Calculated properties

r²SCAN on HSE06 geometries predicts that a gold-on-gallium substitution in gallium nitride (GaN) (charge 0, spin 1, about Cs symmetry, nucleus: Ga with 4 N at 1.94 to 1.95 Å, 3.23 Å from the atom with the most spin) (remark: the ground state is unsure; the isotropic part lacks core polarization; in a test radical the isotropic part was over 25% off the all-electron value) has a ⁶⁹Ga isotropic hyperfine coupling of -26.0 MHz and a b(⁶⁹Ga) (axial hf term, A∥ = a + 2b) of 1.07 MHz.